Task: estimate the DFT (r2SCAN) result for the (10-10) surface of ZrSiC2 in P63mc (11.4 Å film).
Answer: ionisation energy 2.9 eV

Q: What does SCAN give for the wurtzite AlN (11-20) surface in P63mc, No. 186 (7.8 Å film)?
A: The ionisation energy is 5.9 eV.
As measured, AlN (P63mc) has an ionisation energy of 9.5 eV (air-exposed epitaxial film, unchanged after sputter and anneal, synchrotron ARUPS).

Q: What does DFT (PBEsol) give for the (100) surface of Sr2HfRuO6 in I4/m (5.6 Å film)?
A: The ionisation energy is 4.0 eV.

Task: estimate the PW91 result for the Ga2Al3P3As2 (100) surface in Imm2, No. 44 (5.9 Å film).
Answer: ionisation energy 5.5 eV